{"formula": "[Cu(H2O)6]³⁺ complex in water", "case": "octahedral, triplet", "xc": "B3LYP-D4/C-PCM with no outer waters", "Cu–Ow bond distance [Å]": 2.000}
{"formula": "a Si dangling bond (backed by two Si and one O) near the interface of Al2O3/SiO2 on Si(001)", "case": "0.6 Å into the Si from interface 1, the upper (001) face of Si against SiO2", "xc": "hybrid DFT (HSE06)", "remark": "one site in one model; shallow levels aren't counted", "thermodynamically stable charge state with the Fermi level at the Si valence band maximum [e]": 1, "equilibrium defect charge for the Fermi level at EC of Si [e]": 0.00}
{"formula": "a-InGaZnO4 functionalized with OH at 6.9 groups/nm²", "case": "Cl atom (bonded to Ga of the surface) of reacted SiHCl3 (split into Cl2HSi (on O) and Cl (on Ga)), coverage 0.86 per nm²", "xc": "r2SCAN+rVV10", "remark": "one small patch, and a learned potential made the glass; the surface is metastable, as it has a lower form; other products may be lower", "Cl(adsorbate)-Ga(surface) bond distance [Å]": 2.17, "z − z(top heavy atom of the adsorbate-free surface) [Å]": 1.0}
{"formula": "oxygen vacancy in amorphous indium–zinc oxide (In:Zn atomic ratio 1:3)", "case": "Fermi level at the conduction band minimum, against ½O2", "xc": "DD-PBE0", "remark": "a learned potential made the glass; not checked against measurements; some of its traps are shallow in r2SCAN, and may ionise in a larger cell", "formation energy standard deviation among defect sites, charge 0 [eV]": 0.34}
{"formula": "copper", "sg": "Fm-3m, no. 225", "case": "free-standing 2.32 nm thick (100) film, 13 atomic layers, 300 K, current along [001]", "xc": "PBEsol on rescaled r2SCAN geometries", "remark": "not checked against measurements", "conductance per unit width in the ballistic limit (Fermi energy shifted by -0.2 eV) [G₀/nm]": 30.8, "conductance per unit width in the ballistic limit (Fermi energy shifted by -0.1 eV) [G₀/nm]": 31.4, "conductance per unit width in the ballistic limit (Fermi energy shifted by +0.1 eV) [G₀/nm]": 32.3, "conductance per unit width in the ballistic limit (Fermi energy shifted by +0.2 eV) [G₀/nm]": 33.0}
{"formula": "HfO2 (polar orthorhombic Pca2₁) doped with Ca on 3.12% of the cation sublattice and charge-balanced by vacancies on 1.56% of O sites", "case": "(001) film at +1% biaxial strain, one quasi-random Hf31CaO63 cell, uniform polarization reversal with oxygen crossing the cation planes, through Pbcm", "xc": "DFT-PBEsol", "remark": "the same calculation in r2SCAN+rVV10 missed its lab check; real films switch at far lower fields", "forward-switching intrinsic Ec, from the steepest gradient of the energy–polarization path [MV/cm]": 18.2, "homogeneous-switching coercive field from the path's steepest slope, backward [MV/cm]": 18.2}
{"formula": "indium phosphide", "sg": "F-43m, no. 216", "case": "Be on In's site at the intrinsic stacking fault on (111), charge -1", "xc": "r2SCAN (VASP)", "remark": "not checked against measurements; uncertain by about 0.005 eV from the potential step across the fault", "dopant segregation energy at the site closest to the fault plane, taken from the side of the polar fault with the lower dopant energy, negative values meaning segregation is favored [eV]": 0.059, "dopant segregation energy at the most favorable site near the fault, taken from the side of the polar fault with the lower dopant energy, negative values meaning segregation is favored [eV]": 0.035}
{"formula": "dried a-SiO2 with strained, exposed Si atoms and 1.4 free OH groups per nm²", "case": "surface Si atom (bonded to 4 O, and to C of the adsorbate; 1.5 Å below the adsorbate-free surface's top heavy atom) beside intact adsorbed pyrrole, coverage 0.69 per nm²", "xc": "PBEsol ΔSCF on r2SCAN+rVV10 geometries", "remark": "its lab check passed, but had no case like this; one small patch, and a learned potential made the glass; the surface is metastable, as it has a lower form", "binding energy Eb of the silicon 2p3/2 level with respect to the vacuum level of the surface without adsorbates (calibrated to one measured line) [eV]": 108.66, "Si 2p3/2 CLS relative to the substrate component [eV]": 0.09}
{"formula": "one manganese atom on a suspended hexagonal BN single layer with a four-atom nanopore centred on a missing N site, its three neighbours also missing", "case": "where it lands, in a periodic sheet of 68 atoms", "xc": "HSE06+rVV10 on r2SCAN+rVV10 geometries", "highest occupied eigenvalue aligned to the electrostatic vacuum potential on the atom's side [eV]": -6.47, "LUMO energy referenced to vacuum at the atom-bearing face [eV]": -4.76}
{"formula": "pyrite-type NiAs2", "sg": "Pa-3", "case": "r2SCAN structure", "xc": "HSE06 + Boltzmann transport with a constant mean free path", "remark": "the same calculation in r2SCAN missed its lab check", "Hall carrier density at 295 K from the absolute value of the average Hall coefficient [×10²² cm⁻³]": 0.279, "Hall mobility at 295 K divided by the mean free path in nm [cm²/(V s)]": 5.71}
{"formula": "an isolated pair of neutral Rh and Ir atoms", "case": "lowest electronic state found, spin-unrestricted", "xc": "scalar-relativistic LDA", "remark": "unlike r2SCAN's", "difference between the numbers of majority- and minority-spin electrons at 1.2 Å": 0.00, "difference between the numbers of majority- and minority-spin electrons at 2 Å": 2}
{"formula": "θ-CuAl2 with Co substituted on Al sites at the (112)[1-10] symmetric tilt grain boundary", "case": "one solute atom per 0.83 nm²", "xc": "DFT-PBEsol", "remark": "not checked against measurements; a lower, rearranged form isn't counted", "minimum segregation energy over all sites, relative to a substitutional site in bulk CuAl2 (negative if bound) [eV]": -1.36}
{"formula": "Br-covered TiN(100) at a coverage of 11.2 Br atoms/nm², starting from the clean surface", "case": "0.71 nm² cell", "xc": "r2SCAN+rVV10", "remark": "a rebuilt layer, which a real surface needn't reach; from a provisional projection", "ICOHP_avg,before of retained Ti–N back bonds for surface Ti that ends up bonded to 1 added Br [eV]": -3.52, "avg. ICOHP (Ti–N back bonds, intact), after modification, surface Ti bound to 1 added Br [eV]": -3.17}
{"formula": "interstitial H near the interface of SiO2 on Si(001) under 1.5% biaxial tension", "case": "5.5 Å into the amorphous SiO2 from interface 1, bonded to 1 O at charge +1, bonded to 1 Si at charge -1", "xc": "DFT (r2SCAN)", "remark": "one site in one model; the same calculation in HSE06 missed its lab check", "effective correlation energy U for defect charge q = 0 [eV]": -1.29}
{"formula": "the gas-phase dissociation Ru(CO)3(PH3)⁻ → Ru(CO)3⁻ + PH3", "xc": "ωB97M-V//ωB97X-D3(BJ)", "remark": "not checked against measurements", "dissociation energy at 0 K [eV]": 1.24}
{"formula": "scandium-doped GaN, rocksalt phase, doping level 12.5% of cation sites", "case": "stress-free, one quasi-random Ga42Sc6N48 cell", "xc": "r2SCAN+rVV10", "unit-cell edge length a [Å]": 4.250}